{"formula": "α-quartz SiO2", "sg": "P3221", "case": "interstitial H, in its lowest form at each charge", "xc": "HSE", "remark": "it may have changed its form; not checked against measurements", "formation enthalpy change of the defect in charge state -1 with +2% equibiaxial strain in the (001) plane, Fermi energy at the valence-band edge [meV]": -195}
{"formula": "4H-CSi", "case": "Si_C center, most stable configuration of each charge state", "xc": "HSE", "remark": "it may have changed its form; not checked against measurements", "formation enthalpy change of the defect in charge state +1 with +2% equibiaxial strain in the (001) plane, Fermi energy at the valence-band edge [meV]": -668}